Computed values

4H-silicon carbide (P6_3mc), (N_C–N_i) defect complex, 4H polytype, charge 0, on the C site with 4 Si at 1.88 to 1.90 Å, atom: C with 4 Si at 1.90 to 1.92 Å, 3.1 Å from the defect
functional: HSE06 ΔSCF on r2SCAN geometries
remark: such values missed their lab check
C 1s binding energy shift with respect to the corresponding site in the pristine bulk: 0.29 eV
C 1s core-level binding energy shift relative to the average over C sites in the perfect crystal: 0.32 eV

bare Ru(0001), C atom (in C10H9Ru; bonded to 2 C and Ru, and to Ru of the surface) of reacted RuCp2 (split into C10H9Ru (on Ru) and H (on Ru)), coverage 0.99 per nm²
functional: PBEsol ΔSCF on r2SCAN+rVV10 geometries
remark: not checked against measurements; other products may be lower
C 1s XPS chemical shift vs. C bonded to H, 2 C and Ru in RuCp2 vapor with the work function of the adsorbate-free surface added: -0.63 eV

bare Mo(110), C atom (bonded to O and Ru, and to 3 Mo of the surface) of intact adsorbed RuCpEt(CO)2, coverage 0.89 per nm²
functional: r2SCAN ΔSCF on r2SCAN+rVV10 geometries
remark: not checked against measurements
core-level C 1s binding-energy shift (relative to C bonded to O and Ru in gaseous RuCpEt(CO)2, after adding the adsorbate-free surface's work function): -3.41 eV
initial-state part of the C 1s shift (relative to C bonded to O and Ru in gaseous RuCpEt(CO)2, after adding the adsorbate-free surface's work function): 0.07 eV
final-state (screening) part of the C 1s shift (relative to C bonded to O and Ru in gaseous RuCpEt(CO)2, after adding the adsorbate-free surface's work function): -3.48 eV

bare Ir(111) surface, C atom (in C4H13NSi2; bonded to 3 H and Si; one of 4 alike) of reacted SiMe3(NHSiMe3) (split into C4H13NSi2 (on Ir) and 2 × CH3 (on Ir)), surface coverage 0.98 nm⁻²
functional: PBEsol ΔSCF on r2SCAN+rVV10 geometries
remark: not checked against measurements; other products may be lower; a charge-transfer final state, so the main line may lie higher
core-level C 1s binding-energy shift (relative to C bonded to 3 H and Si in gaseous SiMe3(NHSiMe3), after adding the adsorbate-free surface's work function): 0.06 eV

hydroxylated monoclinic HfO2(-111) surface (2.3 terminal OH/nm², 2.3 bridging OH/nm²), C atom (bonded to H, 2 C and Hf; one of 5 alike) of intact adsorbed HfCp(NMe2)3, surface coverage 0.76 nm⁻²
functional: HSE06 ΔSCF on r2SCAN+rVV10 geometries
remark: not checked against measurements
C 1s chemical shift ΔE_b against C with H, 2 C and Hf neighbours in HfCp(NMe2)3 vapour: 0.08 eV

hydroxylated alpha-phase Al2O3 (0001) with 15.3 × 10¹⁴ bridging OH groups per cm², C atom (in a molecule with no bond to the surface; bonded to 3 H and C) of intact adsorbed EtOH, surface coverage 0.73 nm⁻²
functional: r2SCAN ΔSCF on r2SCAN+rVV10 geometries
remark: not checked against measurements
core-level C 1s binding-energy shift (relative to C bonded to 3 H and C in gaseous EtOH): -0.98 eV
initial-state part of the C 1s shift (relative to C bonded to 3 H and C in gaseous EtOH): -0.01 eV
final-state (screening) part of the C 1s shift (relative to C bonded to 3 H and C in gaseous EtOH): -0.97 eV

bare a-InGaZnO4, C atom (bonded to 3 H and C; 2.1 Å above the adsorbate-free surface's top heavy atom) of intact adsorbed InEt3, surface coverage 0.86 nm⁻²
functional: PBEsol ΔSCF on r2SCAN+rVV10 geometries
remark: not checked against measurements; one small patch, and a learned potential made the glass; at best metastable, as a reacted form is lower
core-level C 1s binding-energy shift (relative to C bonded to 3 H and C in gaseous InEt3): -0.27 eV

(010)-oriented β-Ga2O3 with a hydroxylated surface (terminal OH: 5.8 × 10¹⁴ cm⁻², bridging OH: 5.8 × 10¹⁴ cm⁻²), C atom (in C2H5S; bonded to 2 H, C and S) of the adsorbed product of the step OH* + EtSH → SEt* + H2O, surface coverage 0.73 nm⁻²
functional: r2SCAN ΔSCF on r2SCAN+rVV10 geometries
remark: not checked against measurements; the product may have lower forms
core-level C 1s binding-energy shift (relative to C bonded to 2 H, C and S in gaseous EtSH): -1.35 eV
initial-state part of the C 1s shift (relative to C bonded to 2 H, C and S in gaseous EtSH): -0.04 eV
final-state (screening) part of the C 1s shift (relative to C bonded to 2 H, C and S in gaseous EtSH): -1.31 eV

pristine NiAl(110), C atom (bonded to 2 H, C and Al; one of 2 alike) of intact adsorbed AlEt3, surface coverage 1.08 nm⁻²
functional: PBEsol ΔSCF on r2SCAN+rVV10 geometries
remark: not checked against measurements
core-level C 1s binding-energy shift (relative to C bonded to 2 H, C and Al in gaseous AlEt3, after adding the adsorbate-free surface's work function): -1.61 eV

OH-terminated α-cristobalite SiO2(101) bearing 4.9 single Si–OH groups per square nanometer, C atom (in a molecule with no bond to the surface; bonded to 3 H and Si; one of 3 alike) of intact adsorbed SiMe3(NEt2), surface coverage 0.61 nm⁻²
functional: r2SCAN ΔSCF on r2SCAN+rVV10 geometries
remark: not checked against measurements
core-level C 1s binding-energy shift (relative to C bonded to 3 H and Si in gaseous SiMe3(NEt2)): -0.08 eV
initial-state part of the C 1s shift (relative to C bonded to 3 H and Si in gaseous SiMe3(NEt2)): 0.59 eV
final-state (screening) part of the C 1s shift (relative to C bonded to 3 H and Si in gaseous SiMe3(NEt2)): -0.67 eV

Si(100)-(2×1), with one H on each dimer atom, C atom (in C10H14IrO4; bonded to H and 2 C; one of 2 alike) of the adsorbed product of the step Si-H* + Ir(acac)3 → Si-Ir(acac)2* + Hacac, coverage 0.85 per nm²
functional: HSE06 ΔSCF on r2SCAN+rVV10 geometries
remark: not checked against measurements; the product may have lower forms
core-level C 1s binding-energy shift (relative to C bonded to H and 2 C in gaseous Ir(acac)3): -0.13 eV

bare Cu(111), C atom (bonded to 3 H and N; one of 4 alike) of intact adsorbed SiMe2(NMe2)2, coverage 1.14 per nm²
functional: RPBE ΔSCF on r2SCAN+rVV10 geometries
remark: not checked against measurements; the hole is probably overscreened in this small cell
C 1s core-level shift relative to C bonded to 3 H and N in gas-phase SiMe2(NMe2)2 after adding the work function of the adsorbate-free surface: -0.52 eV